Crystal; Space group; Theory; Remark; Heat of formation [eV atom⁻¹]; expt.
TiTa2Nb3; P4/mmm; PET-OMAD-S (machine-learned potential); -; 0.03; -
Cd2Sc3InO8; R-3m, #166; DFT-PBEsol; -; -2.54; -
Pb3SnS2Se2; R-3m; DFT-HSE06; -; -0.53; -
PoSe2; C2/m, #12; PET-MAD-S 1.6+D3(BJ) (machine-learned potential); -; -0.04; -
FeNi3; I4/mmm, #139; DFT-r2SCAN; -; -0.10; -
CrCuTe4; P2/m, #10; DFT-PBEsol; -; -0.08; -
Lu2YBiO6; R3, #146; rev-vdW-DF2; doubtful: it includes the strain energy of another functional's geometry; -3.15; -
Lu3BiO4Br4; I4mm, #107; DFT-PBEsol; doubtful: it includes the strain energy of another functional's geometry; -2.54; -
AgCd2InSe2S2; Fmm2, #42; r²SCAN+D3(BJ); doubtful: it includes the strain energy of another functional's geometry; -0.67; -
CdBe4S4Se; R3m; DFT-r2SCAN; -; -0.99; -
NaInAs2O7; C2, #5; DFT-r2SCAN; -; -1.64; -
LiZnGe; F-43m, #216; DFT-PBEsol; -; 0.09; -
Sc3ZnN; P6_3/m, #176; DFT-r2SCAN; -; -1.00; -
Rb2SF4Cl2; I4/m, #87; PBEsol+D3(BJ); doubtful: it includes the strain energy of another functional's geometry; -1.88; -
Fe2TaGe; Fm-3m, #225; RPA@PBEsol; doubtful: it includes the strain energy of another functional's geometry; -0.18; -
AuGa7; Fm-3m; PET-OMat-S (machine-learned potential); -; 0.00; -
InPdCu2Sn8; I4/mmm, #139; r²SCAN+rVV10; -; 0.01; -
YLaAl4; F-43m; DFT-r2SCAN; -; -0.54; -
HfSH2; R3m; TM; -; -1.00; -
Ir4CuAl3; P4/mmm; DFT-PBEsol; -; -0.66; -
KClF2; P6_3/mmc, #194; DFT (LDA); -; -2.15; -
CaPdRhGe2; I-4m2; DFT-PBEsol; -; -0.76; -
TiMoCN; P31m, #157; DFT-PBEsol; -; -0.59; -
scandium oxide (Sc2O3); R-3, #148; r²SCAN+D3(BJ); -; -3.82; Sc2O3 (Ia-3): formation enthalpy -1910.6 kJ/mol
YCo2Ag; P4/mmm, #123; MACE-MPA-0 (machine-learned potential); -; 0.16; -
Ga4As3Sb; R3m, #160; DFT (LDA); -; -0.26; -
BaPdO3; P63mc; LAK; doubtful: it includes the strain energy of another functional's geometry; -1.70; -
Ba2Y2O5; C2/m, #12; optB86b-vdW; doubtful: it includes the strain energy of another functional's geometry; -3.35; -
TaVNi6; Cmmm, #65; SCAN+rVV10; -; -0.28; -
Pb2SSe; C2/m, #12; DFT (LDA); doubtful: it includes the strain energy of another functional's geometry; -0.54; -
CsAgC2; P4/mmm, #123; r²SCAN+rVV10; -; 0.32; -
Br4I3Cl; Imm2; HSE06+D3(BJ); doubtful: it relaxed to a cell whose proportions differ from the given one's by over 8%; -0.34; -